Simulation summary

When HfZrO (P2$_1$/c) is calculated with DFT (r2SCAN), the electron-phonon resistivity at 300 K is 42.4 μΩ·cm.

We ran DFT (PBEsol) on InZr3N2 (P63/mmc) and found that its electron-phonon resistivity at 300 K is 95.7 μΩ·cm.

When Sc$_5$Si$_3$ (P6$_3$/mcm) is calculated with DFT (r2SCAN), the electron-phonon resistivity at 300 K is 95.0 μΩ·cm. Experimentally, it has a resistivity of 143 μΩ cm (293 K).

When Zr$_6$CN$_5$ (C2/m) is calculated with DFT (r2SCAN), the electron-phonon resistivity at 300 K is 17.0 μΩ·cm.